Calculated properties

With HSE, we obtain for AcCuSeO$_{6}$ [P312] (remark: doubtful: two programs disagree under PBEsol) a formation enthalpy of -1.4 eV/atom.

With DFT-LDA, we obtain for Ti3Cu [P4/mmm] a mean density of states in a window of roughly ±0.2 eV centred on E$_{F}$ of 0.933 states/eV per atom and a mean Fermi speed of 2.113 10⁵ m/s.

Calculations on WCu2Ni [P4/mmm] with DFT-LDA yield a mean density of states in a window of roughly ±0.2 eV centred on E$_{F}$ of 1.331 states/eV per atom and a mean Fermi speed of 2.515 10⁵ m/s.

Calculations on the Cu-Ga-Sn compound CuGaSn [F$\bar{4}$3m] with SevenNet-l3i5 (machine-learned potential) yield a bulk modulus of 64 GPa.

With GGA-PBEsol, we obtain for nickel arsenide (Ni$_{5}$As) [Cmmm] a formation enthalpy of -0.1 eV/atom.

Calculations on strontium iron silver oxide (Sr$_{2}$FeAgO$_{6}$) [R$\bar{3}$] with CHGNet 0.3.0 (machine-learned potential) yield a V/N of 13 Å³/atom.

Calculations on In$_{2}$BNP$_{2}$ [Cm] (-0.75% axial strain in the [001] direction) with GGA-PBEsol yield a wavenumber of the lowest-lying optical phonon at the Brillouin zone centre (negative if imaginary) of 66.83 cm^-1.

With r²SCAN, we obtain for indium gallium aluminum antimonide (InGa$_{2}$AlSb$_{4}$) [Pmm2] a V/N of 31 Å³/atom.

With r²SCAN, we obtain for Ag4Zn2SnGeS8 [P1] a formation enthalpy of -0.5 eV/atom.

With HSE, we obtain for Sc2Co3Ir3B4 [Cmmm] (remark: doubtful: it relaxed to a cell whose proportions differ from the given one's by over 8%) a formation enthalpy of -0.5 eV/atom.

Calculations on the Sr-Ag-Hg compound SrAg$_{4}$Hg [P$\bar{6}$m2] with r²SCAN yield a V/N of 22 Å³/atom.

Calculations on the Sc-Zr-Co-Zn compound ScZrCoZn [P4mm] with HSE yield a mean density of states in a window of roughly ±0.2 eV centred on E$_{F}$ of 0.444 states/eV per atom, a spin polarisation in the vicinity of the Fermi level of -8.86 %, a Hill-averaged shear modulus G$_{H}$ of 64.33 GPa, a Young's modulus E in the Hill approximation of 158.0 GPa, an elastic stiffness constant C$_{11}$ of 164.2 GPa and an elastic stiffness constant C$_{12}$ of 62.81 GPa.

Calculations on aluminum lead oxide (AlPbO$_{3}$) [P$\bar{3}$1m] (+0.5% axial strain in the [11$\bar{2}$0] direction) with r²SCAN yield a calculated bandgap of 0.5 eV.

With HSE, we obtain for Ga$_{2}$Al$_{3}$P$_{3}$Bi$_{2}$ [Imm2] a calculated smallest direct gap of 0.893 eV.

Calculations on ordered Ga$_{0.75}$Al$_{0.25}$As [Amm2] with HSE yield a calculated density of 4.848 g cm⁻³, a ⟨d$_{NN}$⟩ of 2.459 Å, a unit-cell edge length a of 4.022 Å, a lattice parameter b of 8.038 Å, a c lattice constant of 11.36 Å and an average distance d$_{avg}$ from Ga to the 4 nearest atoms of 2.462 Å.

Calculations on CsRb3Pd2Te4 [C2] with GGA-PBEsol yield a calculated bandgap of 0.6 eV.